Calculated properties

Zr5Al4 (P63/mcm), neutral Zr vacancy, site 4d at 1/3 2/3 0, Zr-rich / r2SCAN meta-GGA (remark: ends as Al on Zr's site, 4.9 Å from a vacancy of Al) / defect formation enthalpy ΔHf: 1.67 eV
lithium tin sulfide (Li₂SnS₃) (C2/c, monoclinic) / r2SCAN+SOC / thermopower S (undoped, best-conducting direction, 900 K): -430 μV K⁻¹ / Seebeck coefficient α without doping (third most conductive axis, T = 900 K): 392 μV K⁻¹
copper gold aluminum sulfide (CuAuAl₂S₄) (I4̄2m, tetragonal), 197Au Mössbauer effect / r2SCAN meta-GGA / quadrupole splitting ΔEQ of Au: -0.71 mm/s / main component Vzz of the EFG tensor at Au: -6.65 ×10²¹ V/m² / asymmetry parameter η of the Au EFG tensor: 0.00
FeSi-type PtAl / PBE0 / E_f: -1.25 eV atom⁻¹ [observed: formation enthalpy -47.95 kcal/mol (298 K)]
copper gold fluoride (Cu₂AuF₆) (C2/c, monoclinic) / r2SCAN+U / main component Vzz of the EFG tensor at Au: -13.1 ×10²¹ V/m² / asymmetry parameter η of the Au EFG tensor: 0.13
V₂FePd intermetallic (P4/mmm, tetragonal) / r2SCAN+SOC / Fe orbital magnetic moment (spin quantization axis along c): 0.027 μ_B / orbital moment of Fe for a-axis magnetisation: 0.020 μ_B
Ag₂Al₂TeS₃ (C2, monoclinic) / r2SCAN meta-GGA / RMS atomic displacement (Ag, a axis, 298 K): 0.174 Å / root-mean-square displacement of silver atoms along b at 298 K: 0.183 Å / rms vibrational amplitude of silver in the c direction at 298 K: 0.156 Å / RMS atomic displacement (Al, a axis, 298 K): 0.103 Å / root-mean-square displacement of aluminum atoms along b at 298 K: 0.105 Å / rms vibrational amplitude of aluminum in the c direction at 298 K: 0.107 Å
CaAu₂ intermetallic (P6₃/mmc, hexagonal) / r2SCAN meta-GGA / main component Vzz of the EFG tensor at Au: 18.9 ×10²¹ V/m² / asymmetry parameter η of the Au EFG tensor: 0.00 / absolute value of eQV_zz/h at the gold nucleus: 250 MHz / frequency of the uppermost Au NQR line: 125 MHz